- non-crystalline InGaZnO$_4$, In atom (bonded to 5 O; 3.59 Å from the defect) at interstitial H (charge -1; as H on metal; nearest metals Zn at 1.7 Å, In at 1.9 Å, Zn at 2.6 Å, Zn at 3.4 Å and Ga at 3.4 Å): r²SCAN (remark: not checked against measurements; a learned potential made the glass; usually not the lowest form at this charge; without the cell's charged background, about 0.2 eV higher per unit of positive charge; with the core hole its sign may differ) In 1s XPS binding energy shift (initial-state approximation) referenced to the mean of all In sites in the defect-free film -0.09 eV, initial-state In 1s core-level shift (CLS) from the same atom's binding energy in the pristine structure -0.01 eV